Computed values

Pb4N2HBr (R-3m, No. 166) / r2SCAN / energy of formation 0.20 eV/atom
Mo-Cr-Ir compound MoCrIr6 (P4/mmm, No. 123), -4.5% uniaxial strain along [100], other dimensions held / r2SCAN / net moment 0.27 μB/atom
Cs2LuScSe4 (R-3m) / PBEsol / hole mass (harmonic mean over directions) 0.385 m_e / shear modulus (Hill average) 25.16 GPa / Young's modulus (Hill average) 62.70 GPa / elastic constant C11 72.81 GPa / elastic constant C12 20.57 GPa
alpha-GeSe (Pnma, No. 62), at 2 GPa / LDA / enthalpy relative to the rocksalt structure 27.19 meV/atom
Sr-Zn-Al compound Sr2Zn3Al (P-6m2, No. 187), +1% biaxial strain in the (11-20) plane / WC / calculated band gap 0.00 eV
magnesium vanadium oxide (MgV2O5) (Cmcm, No. 63), at 12 GPa / PBEsol / net moment 0.25 μB/atom
CoPdO3 (R3c), R3 order with 100% unlike pairs / MACE-MPA-0 (machine-learned potential) / volume 10.9 Å³/atom
silver selenide (AgSe) (I4/m, No. 87), -1.2% uniaxial strain along [001] / r2SCAN / volume 24.8 Å³/atom
Au-Sn compound Au6Sn5 (C2/m, No. 12) / MACE-MPA-0 (machine-learned potential) / volume 22.9 Å³/atom
copper hafnium telluride (Cu2HfTe3) (C2/m, No. 12), -1.2% uniaxial strain along [100] / BEEF-vdW / calculated band gap 0.27 eV
Fe2PtGa3 (P4/mmm) / r2SCAN (remark: doubtful: it relaxed to a cell whose proportions differ from the given one's by over 8%) / volume 13.5 Å³/atom
C8H4As2 (P21/c), at 2 GPa / HSE06+D3 / lattice constant a 3.997 Å / lattice constant b 8.034 Å / lattice constant c 11.65 Å / density 2.282 g/cm³ / mean distance to the nearest neighbour 1.255 Å / shortest distance from H to its first shell of neighbours 1.081 Å
AuScSe2 (P3m1), on the lattice of AgScSe2 / r2SCAN / hole mass (harmonic mean over directions) 0.314 m_e
Sc-Al compound Sc3Al (P4/mmm, No. 123), on the lattice of Pu3Al / optB86b-vdW+U+SOC / density of states within about 0.4 eV of the Fermi level 1.449 states/eV per atom
AlB2N2P (Imm2, No. 44) / r2SCAN / volume 9.0 Å³/atom
silver aluminum indium oxide (Ag2AlInO4) (P2/m, No. 10) / HSE06 / calculated smallest direct gap 2.248 eV
Bi2GeO5 (Cmc21), -1% biaxial strain in the (100) plane / PET-OMAD-S (machine-learned potential) / energy relative to the unstrained cell 0.838 meV/atom / mean in-plane stress, positive in tension -0.995 GPa
La-Ni-Rh-Sn compound LaNiRhSn2 (P4/nmm, No. 129) / PBEsol / volume 20.3 Å³/atom
SbGaO3 (P4mm, No. 99) / rev-vdW-DF2 / energy of formation -1.65 eV/atom
TaMo2Si3C6 (P3m1, No. 156) / LDA (remark: doubtful: it includes the strain energy of another functional's geometry) / energy of formation 0.19 eV/atom
samarium silver germanide (SmAg2Ge2) (I4/mmm, No. 139) / r2SCAN / net moment 1.14 μB/atom
zirconium titanium tantalum nitride (Zr4TiTaN6) (Amm2, No. 38), +2% biaxial strain in the (100) plane / PBEsol / volume 11.5 Å³/atom
Ag2ZnSiSe2Te2 (C2, No. 5), on the lattice of Ag2CdSiSe2Te2 / HSEsol / calculated band gap 0.92 eV
Pd-Ni compound PdNi5 (C2/m, No. 12) / PBEsol+DMFT / largest lasting moment of a d shell in the paramagnet 0.409 μB / largest instantaneous moment of a d shell 1.045 μB / mass enhancement of the quasiparticles 2.450